We ran PBE0-D3(BJ) on gaseous Co(Me-amd)2 (Me-amd: N,N'-dimethylacetamidinato) (remark: a ground state's spin is unsure) and found that its shortest Co-N distance (centre to ligand) is 2.016 Å, its longest Co-N distance (centre to ligand) is 2.020 Å, its intrinsic atomic orbital charge on the central Co is 1.20 e and its Bader charge on the central Co is 1.23 e.